We ran r2SCAN+rVV10 on TlAgInCl6 (space group C2) and found that its per-atom electron population of the occupied Tl(6s) states is 1.9, its centre of gravity of the occupied Tl 6s states with respect to the top of the valence band is -2.96 eV, its per-atom electron population of the occupied Tl(6p) states is 0.7, its per-atom electron population of the occupied Ag(4d) states is 9.5, its centre of gravity of the occupied Ag 4d states with respect to the top of the valence band is -3.15 eV and its per-atom electron population of the occupied In(5s) states is 0.8.
When Ti3Cu4Ga4 (space group Immm) is calculated with DFT-r2SCAN, the per-atom electron population of the occupied Ti(3d) states is 2.9, the titanium 3d band centre (filled states only, Fermi level at zero) is -1.69 eV, the per-atom electron population of the occupied Cu(3d) states is 9.7, the copper 3d band centre (filled states only, Fermi level at zero) is -3.45 eV, the per-atom electron population of the occupied Ga(4s) states is 1.2 and the gallium 4s band centre (filled states only, Fermi level at zero) is -7.10 eV.
We ran r2SCAN+rVV10 on KAgCl4 (space group C2/c) and found that its per-atom electron population of the occupied K(3p) states is 6.0, its centre of gravity of the occupied K 3p states with respect to the top of the valence band is -11.19 eV, its per-atom electron population of the occupied Ag(4d) states is 9.3, its centre of gravity of the occupied Ag 4d states with respect to the top of the valence band is -3.87 eV, its per-atom electron population of the occupied Cl(3p) states is 5.5 and its centre of gravity of the occupied Cl 3p states with respect to the top of the valence band is -1.34 eV.
We ran r2SCAN+rVV10 on Cs2Pu3S6 (space group C2/m) and found that its per-atom electron population of the occupied Cs(5p) states is 6.0, its centre of gravity of the occupied Cs 5p states with respect to the top of the valence band is -8.96 eV, its per-atom electron population of the occupied Pu(6d) states is 2.1, its per-atom electron population of the occupied Pu(5f) states is 5.2, its centre of gravity of the occupied Pu 5f states with respect to the top of the valence band is -1.10 eV and its per-atom electron population of the occupied S(3p) states is 4.6.
When Hf2NiC (space group Cmcm) is calculated with DFT-r2SCAN, the per-atom electron population of the occupied Hf(5d) states is 2.9, the hafnium 5d band centre (filled states only, Fermi level at zero) is -2.98 eV, the per-atom electron population of the occupied Ni(3d) states is 8.8, the nickel 3d band centre (filled states only, Fermi level at zero) is -2.56 eV, the per-atom electron population of the occupied C(2p) states is 3.4 and the carbon 2p band centre (filled states only, Fermi level at zero) is -3.13 eV.
When Mn3VS8 (space group P63mc) is calculated with DFT-r2SCAN, the per-atom electron population of the occupied Mn(3d) states is 5.2, the manganese 3d band centre (filled states only, Fermi level at zero) is -3.76 eV, the per-atom electron population of the occupied V(3d) states is 3.7, the vanadium 3d band centre (filled states only, Fermi level at zero) is -2.54 eV, the per-atom electron population of the occupied S(3p) states is 4.5 and the sulfur 3p band centre (filled states only, Fermi level at zero) is -3.33 eV.
We ran r2SCAN+rVV10 on SrHfBr6 (space group C2/m) and found that its per-atom electron population of the occupied Hf(5d) states is 2.5, its per-atom electron population of the occupied Br(4p) states is 5.5 and its centre of gravity of the occupied Br 4p states with respect to the top of the valence band is -1.44 eV.
We ran r2SCAN+rVV10 on C15H16ClN3O4 (space group P-1) and found that its per-atom electron population of the occupied C(2p) states is 2.8, its centre of gravity of the occupied C 2p states with respect to the top of the valence band is -5.15 eV, its per-atom electron population of the occupied H(1s) states is 0.6, its centre of gravity of the occupied H 1s states with respect to the top of the valence band is -5.95 eV, its per-atom electron population of the occupied O(2p) states is 4.7 and its centre of gravity of the occupied O 2p states with respect to the top of the valence band is -4.12 eV.
When Cu6Au12Ge (space group R-3) is calculated with DFT-r2SCAN, the per-atom electron population of the occupied Cu(3d) states is 9.8, the copper 3d band centre (filled states only, Fermi level at zero) is -2.41 eV, the per-atom electron population of the occupied Au(5d) states is 9.7, the gold 5d band centre (filled states only, Fermi level at zero) is -4.69 eV, the per-atom electron population of the occupied Ge(4s) states is 1.8 and the germanium 4s band centre (filled states only, Fermi level at zero) is -8.17 eV.
We ran r2SCAN+rVV10 on C15H12ClNO2 (space group C2) and found that its per-atom electron population of the occupied C(2p) states is 2.7, its centre of gravity of the occupied C 2p states with respect to the top of the valence band is -4.71 eV, its per-atom electron population of the occupied H(1s) states is 0.7, its centre of gravity of the occupied H 1s states with respect to the top of the valence band is -5.52 eV, its per-atom electron population of the occupied O(2p) states is 4.5 and its centre of gravity of the occupied O 2p states with respect to the top of the valence band is -3.67 eV.
We ran DFT-r2SCAN on YSc(BO3)2 (space group R-3) and found that its per-atom electron population of the occupied O(2p) states is 4.9 and its centre of gravity of the occupied O 2p states with respect to the top of the valence band is -2.52 eV.
We ran DFT-r2SCAN on ordered Mg0.5Cd0.5GeO3 (space group C2/c) and found that its per-atom electron population of the occupied Cd(4d) states is 9.9, its centre of gravity of the occupied Cd 4d states with respect to the top of the valence band is -6.06 eV, its per-atom electron population of the occupied Ge(4s) states is 0.5, its centre of gravity of the occupied Ge 4s states with respect to the top of the valence band is -7.54 eV, its per-atom electron population of the occupied Ge(4p) states is 1.0 and its centre of gravity of the occupied Ge 4p states with respect to the top of the valence band is -4.37 eV.
When CaAl2Si2O7(OH)2·H2O (space group Pna21) is calculated with DFT-r2SCAN, the per-atom electron population of the occupied O(2p) states is 5.2 and the centre of gravity of the occupied O 2p states with respect to the top of the valence band is -2.79 eV.
We ran DFT-r2SCAN on Pd5AgS (space group P4/mmm) and found that its per-atom electron population of the occupied Pd(4d) states is 9.3, its palladium 4d band centre (filled states only, Fermi level at zero) is -2.56 eV, its per-atom electron population of the occupied Ag(4d) states is 9.8, its silver 4d band centre (filled states only, Fermi level at zero) is -3.96 eV, its per-atom electron population of the occupied S(3p) states is 4.2 and its sulfur 3p band centre (filled states only, Fermi level at zero) is -6.29 eV.
We ran r2SCAN+rVV10 on La3PtBi (space group Cmcm) and found that its per-atom electron population of the occupied La(5d) states is 2.1, its lanthanum 5d band centre (filled states only, Fermi level at zero) is -1.96 eV, its per-atom electron population of the occupied La(4f) states is 0.2, its lanthanum 4f band centre (filled states only, Fermi level at zero) is -1.88 eV, its per-atom electron population of the occupied Pt(5d) states is 8.8 and its platinum 5d band centre (filled states only, Fermi level at zero) is -3.80 eV.
We ran DFT-r2SCAN on Y4Fe4Al (space group C2/m) and found that its per-atom electron population of the occupied Y(4d) states is 2.2, its yttrium 4d band centre (filled states only, Fermi level at zero) is -1.76 eV, its per-atom electron population of the occupied Fe(3d) states is 6.8, its iron 3d band centre (filled states only, Fermi level at zero) is -2.40 eV, its per-atom electron population of the occupied Al(3p) states is 2.6 and its aluminum 3p band centre (filled states only, Fermi level at zero) is -2.48 eV.
We ran DFT-r2SCAN on ordered Ti2Ge0.5Si0.5 (space group P4/mcc) and found that its per-atom electron population of the occupied Ti(3d) states is 3.0, its titanium 3d band centre (filled states only, Fermi level at zero) is -1.27 eV, its per-atom electron population of the occupied Ge(4s) states is 1.3, its germanium 4s band centre (filled states only, Fermi level at zero) is -9.21 eV, its per-atom electron population of the occupied Ge(4p) states is 3.2 and its germanium 4p band centre (filled states only, Fermi level at zero) is -3.39 eV.
We ran DFT-r2SCAN on AlZrSbO6 (space group P4_2nm) and found that its per-atom electron population of the occupied Sb(5p) states is 1.1, its centre of gravity of the occupied Sb 5p states with respect to the top of the valence band is -5.06 eV, its per-atom electron population of the occupied O(2p) states is 5.0 and its centre of gravity of the occupied O 2p states with respect to the top of the valence band is -2.76 eV.
We ran DFT-r2SCAN on Ti2MoFe (space group Pmma) and found that its per-atom electron population of the occupied Ti(3d) states is 2.9, its titanium 3d band centre (filled states only, Fermi level at zero) is -1.63 eV, its per-atom electron population of the occupied Mo(4d) states is 5.5, its molybdenum 4d band centre (filled states only, Fermi level at zero) is -1.77 eV, its per-atom electron population of the occupied Fe(3d) states is 6.8 and its iron 3d band centre (filled states only, Fermi level at zero) is -2.03 eV.
When V6Rh5Ir (space group C2/m) is calculated with DFT-r2SCAN, the per-atom electron population of the occupied V(3d) states is 3.8, the vanadium 3d band centre (filled states only, Fermi level at zero) is -2.30 eV, the per-atom electron population of the occupied Rh(4d) states is 8.2, the rhodium 4d band centre (filled states only, Fermi level at zero) is -3.51 eV, the per-atom electron population of the occupied Ir(5d) states is 7.9 and the iridium 5d band centre (filled states only, Fermi level at zero) is -3.83 eV.
We ran DFT-r2SCAN on UCo4B4 (space group P42/nmc) and found that its per-atom electron population of the occupied B(2p) states is 2.5 and its boron 2p band centre (filled states only, Fermi level at zero) is -4.62 eV.
When CaRu2Ge2 (space group Fddd) is calculated with DFT-r2SCAN, the per-atom electron population of the occupied Ru(4d) states is 7.6, the ruthenium 4d band centre (filled states only, Fermi level at zero) is -2.12 eV, the per-atom electron population of the occupied Ge(4s) states is 1.4, the germanium 4s band centre (filled states only, Fermi level at zero) is -8.90 eV, the per-atom electron population of the occupied Ge(4p) states is 2.8 and the germanium 4p band centre (filled states only, Fermi level at zero) is -3.16 eV.
When Sc6MgAl2 (space group P4_2/mnm) is calculated with DFT-r2SCAN, the per-atom electron population of the occupied Sc(3d) states is 1.9, the scandium 3d band centre (filled states only, Fermi level at zero) is -0.98 eV, the per-atom electron population of the occupied Al(3p) states is 2.9 and the aluminum 3p band centre (filled states only, Fermi level at zero) is -1.91 eV.
We ran DFT-r2SCAN on KAuCO3 (space group Ibca) and found that its per-atom electron population of the occupied K(3p) states is 6.0, its centre of gravity of the occupied K 3p states with respect to the top of the valence band is -13.38 eV, its per-atom electron population of the occupied Au(5d) states is 9.6, its centre of gravity of the occupied Au 5d states with respect to the top of the valence band is -3.17 eV, its per-atom electron population of the occupied C(2p) states is 1.4 and its centre of gravity of the occupied C 2p states with respect to the top of the valence band is -7.81 eV.